First-principles data

compound, space group, method, remark, relative energy vs. the P42/mnm polymorph [meV per atom]
Zr2N, P-3m1, HSE12s+SOC, doubtful: it includes the strain energy of another functional's geometry, 36.29